VIn2O5 (001) surface [No. 63], 15.4 Å thick; MVS; mean density of states in a window of roughly ±0.2 eV centred on EF 0.159 states/eV per atom; spin polarisation near the Fermi level 100 %; largest local magnetic moment (spin contribution) 1.065 Bohr magnetons
PtNiPd4Co2 [No. 6]; DFT (PBEsol); volume 13.3 Å³/atom
Hf2ZrO [Pnna], (100) surface, 8.3 Å film; DFT (PBEsol); work function Φ 3.49 eV
SnCd2SiO6 [No. 146], aluminum-on-tin substitution, 1 in every 4 substituted; HSE06 hybrid DFT; calculated largest Eg near the Fermi energy 3.099 eV; calculated E_gap (HOMO-LUMO) 0.000 eV; total spin magnetic moment of the cell 1 Bohr magnetons; largest local magnetic moment (spin contribution) 0.108 Bohr magnetons
cubic zirconium vanadate [No. 205], bromine-on-oxygen substitution (next to 1 V), 1 in every 28 substituted; r2SCAN meta-GGA; substitution energy E_sub 2.61 eV
Ga4IrCo3 [No. 47]; r2SCAN meta-GGA; mean density of states in a window of roughly ±0.4 eV centred on EF 0.431 states/eV per atom; spin polarisation near the Fermi level 7.89 %; Hill-averaged shear modulus GH 80.21 GPa; Hill Young's modulus EH 211.3 GPa; largest local magnetic moment (spin contribution) 0.760 Bohr magnetons; isotropic Poisson ratio (VRH) 0.317
Mn2CoAl [F-43m], Re substituting for Co, 1 in 8; r2SCAN+rVV10 (remark: doubtful); total spin magnetic moment of the cell 62 Bohr magnetons; largest local magnetic moment (spin contribution) 3.672 Bohr magnetons
galena (PbS) [Fm-3m]; optB88-vdW; calculated largest Eg near the Fermi energy 0.526 eV; calculated E_gap (HOMO-LUMO) 0.526 eV [experiment: band gap 0.41 eV (direct)]
In4AlP3Sb2 [No. 44]; r2SCAN meta-GGA; energy of mixing ΔE_mix (reference states: In5P3Sb2 and Al5P3Sb2, both in space group Imm2) -2.462 meV atom⁻¹
Rb4BeP2 [R-3m]; PET-MAD-S 1.6 (machine-learned potential); min. optical phonon freq. at Γ (imag. as negative) 42.32 cm-1
SnZrBr6 [R-3], (11-20) surface, 10.2 Å film; r2SCAN meta-GGA; calculated minimum direct band gap 2.313 eV
NiScNO [No. 47]; r2SCAN meta-GGA; length of lattice vector a 3.102 Å; b-axis lattice constant 3.104 Å; cell length c 4.241 Å
LaMg3Ca2 (110) surface [No. 123], 11.0 Å thick; r2SCAN meta-GGA; calculated VBM–CBM gap 0.00 eV
Ag5ZnAs [P4/mmm]; BEEF-vdW; mean density of states in a window of roughly ±0.4 eV centred on EF 0.307 states/eV per atom
SnCd18Se17 [No. 160]; r2SCAN meta-GGA; largest local magnetic moment (spin contribution) 0.501 Bohr magnetons
Ga3InIr4La2 [No. 115], ruthenium-on-iridium substitution (site 1 of 3), 12.5% Ru substitution; HSE06 hybrid DFT; mean density of states in a window of roughly ±0.4 eV centred on EF 0.371 states/eV per atom
CaRh2GaSi [I4mm], Al substituting for Ga, 1 in 5; HSE06 hybrid DFT; substitution energy E_sub -0.15 eV
Nb2MoZn [P4/mmm], (110) surface, 11.5 Å film; HSE06 hybrid DFT; work function Φ 4.72 eV
CrSb3S8 [No. 166]; HSE06 hybrid DFT (remark: doubtful: it includes the strain energy of another functional's geometry); ΔHf -0.29 eV/atom
AgPbAsS3 [P21/c], (001) surface, 10.8 Å film; TM; IP 5.44 eV
IrMo3Ta4 [No. 47], neutral iridium vacancy, 32-atom simulation cell, with respect to the elemental phases; r2SCAN+SOC (remark: doubtful: it includes the strain energy of another functional's geometry); formation energy E_f 3.61 eV
WTiN [No. 109]; r2SCAN meta-GGA; length of lattice vector a 4.240 Å; cell length c 7.941 Å
CuFe2Hf3 (110) surface [No. 123], 10.9 Å thick; r2SCAN+rVV10; work function Φ 4.30 eV
CuRu6Ta5 [No. 71], neutral tantalum vacancy (site 1 of 3), calculated in a cell of 24 atoms; DFT (PBEsol); mean density of states in a window of roughly ±0.4 eV centred on EF 0.453 states/eV per atom